crystal & symmetry & functional & remark & result \\
\hline
NbV5 & P2/m & HSE & - & calculated band gap 0.00 eV \\
TaSn2S6 & C2/m, #12 & LDA & doubtful: it includes the strain energy of another functional's geometry & energy of formation -0.69 eV per atom \\